Calculated properties

formula; method; remark; adsorption energy from the free atom (negative if bound) [eV]
single Mo adatom on Cu(100) with 0.25 ML Ru substituted into the top layer; PBEsol; "the same calculation in r2SCAN+rVV10 missed its lab check on metal adatoms; the adatom is metastable, as it's lower once it enters or rearranges the surface; the added element's arrangement is assumed"; -5.110
single Cu adatom on Ru(0001) with 0.25 ML Cr substituted into the top layer; RPBE; "the same calculation in r2SCAN+rVV10 missed its lab check on metal adatoms; the added element's arrangement is assumed"; -2.834
Cu on Mo(110)-supported pseudomorphic bilayer W (one adatom); RPBE; "the same calculation in r2SCAN+rVV10 missed its lab check on metal adatoms; the added element's arrangement is assumed"; -3.027